DFT results

Calculations on LaAg4ZnAl2 in #166 with r2SCAN yield an electric field gradient (EFG) Vzz at lanthanum nuclei of -0.72 ×10²¹ V/m², a (Vxx − Vyy)/Vzz at the La site of 0.00, an abs(CQ) for La of 3.60 MHz, a max. NQR freq. (La) of 0.771 MHz, an electric field gradient (EFG) Vzz at zinc nuclei of 0.67 ×10²¹ V/m² and a (Vxx − Vyy)/Vzz at the Zn site of 0.00. Calculations on CoCrSe2 in #25 with r²SCAN+rVV10 yield an electric field gradient (EFG) Vzz at cobalt nuclei of 1.49 ×10²¹ V/m², a (Vxx − Vyy)/Vzz at the Co site of 0.08, an abs(CQ) for Co of 15.1 MHz, a max. NQR freq. (Co) of 3.24 MHz, an electric field gradient (EFG) Vzz at chromium nuclei of 2.46 ×10²¹ V/m² and a (Vxx − Vyy)/Vzz at the Cr site of 0.05.